Simulation summary

[DD-PBE0 on HSE06 geometries] ZnO, vacant Zn site, charge -1, spin 1/2, about Cs symmetry, nucleus: Zn with 4 O at 1.96 to 1.99 Å, 3.55 Å from the atom with the most spin, mean of 2 alike (remark: the isotropic part lacks core polarization): isotropic ⁶⁷Zn hyperfine coupling a = -1.08 MHz, axial ⁶⁷Zn hyperfine coupling b (A∥ = a + 2b) = 0.07 MHz